Calculated properties

The band of the bend of OH bonded to Si (mixed with the Si-O stretch of OH bonded to Si; motion of the slab's own bonds; the highest in wavenumber of 3 such; one mode per cell) at the reacting site before the step O-H* + O-MoOCl3* → (O)2MoOCl2* + HCl (earlier: MoOCl4 binds at O-H and loses Cl as HCl) on amorphous SiO2 slab bearing 4.1 OH per square nanometer of surface (in-plane cell area of 1.5 nm²) was studied in GGA-PBEsol (remark: such values missed their lab check in r2SCAN+rVV10; one small patch, and a learned potential made the glass), where its ν̃_harm equals 968 cm⁻¹.
Within r²SCAN+rVV10, the band of the antisymmetric deformation of CH3 bonded to Al and Mo (mixed with the antisymmetric deformation of CH3 bonded to Al; the higher in wavenumber of 2 such; one mode per cell) at the reacting site after the step AlMe3 → AlMe2* + Me* on bare Mo(110) (1.1 nm² cell) (remark: such values missed their lab check in r2SCAN+rVV10; the product may have lower forms) is found to have a ν̃_harm of 1421 cm⁻¹ and a ν̃_harm with H replaced by ²H of 1029 cm⁻¹.
Within PBEsol at r²SCAN's lattice, a complex of interstitial hydrogen and a cadmium vacancy in zinc blende CdTe [#216] (charge +1, Cs symmetry, local vibrational mode: the highest of 3 found about its light atoms, mainly a stretch of Te-H) is found to have a harmonic vibrational frequency (64-site supercell, single k-point) of 1947 cm⁻¹.
Ca on La's site next to interstitial H in rhombohedral LaAlO3 [R-3c] (charge 0, C1 symmetry, local vibrational mode: the highest of 3, mainly a stretch of O-H) was studied in PBEsol at r²SCAN's lattice (remark: rough, as the stretch pulls hard on its neighbours), where its ν_harm equals 2971 cm⁻¹.
The band of the Si-H stretch of SiH bonded to Ge and two Si (one mode per cell) at the reacting site after the step SiH2Cl2(g) → SiH2Cl* + Cl* (at two bonded surface atoms (bare Si and bare Ge)) on H-terminated Si(110) (apart from the reaction site) (in-plane cell area of 1.3 nm²) was studied in GGA-PBEsol (remark: the product may have lower forms), where its ν̃_harm equals 2089 cm⁻¹.
The band of the umbrella of CH3 bonded to N (6 modes per cell) at the reacting site after the step N-H* + Hf(NMe2)4 → N-Hf(NMe2)3* + HNMe2 on β-Si3N4(10-10) covered with NH2 (4.5 nm⁻²) and NH (4.5 nm⁻²) (in-plane cell area of 1.3 nm²) was studied in GGA-PBEsol (remark: such values missed their lab check in r2SCAN+rVV10; the product may have lower forms), where its intensity-weighted ⟨ν̃_harm⟩ equals 1365 cm⁻¹.
The band of the symmetric N-C stretch of CH3 bonded to N (mixed with the rock of CH3 bonded to N; one mode per cell) at the reacting site after the step SiMe3(NMe2) → SiMe3* + NMe2* on clean GaN(10-10) (in-plane cell area of 1.0 nm²) was studied in rev-vdW-DF2 (remark: the product may have lower forms), where its ν̃_harm equals 946 cm⁻¹.
Within HSE06 at r²SCAN's lattice, a complex of a niobium-on-zirconium substitution and a carbon-on-oxygen substitution in m-ZrO2 (charge +3, at a 3-fold site of O, C1 symmetry, local vibrational mode: the only one) (remark: its lab check passed, but had no case like this) is found to have a ν_harm of 963 cm⁻¹.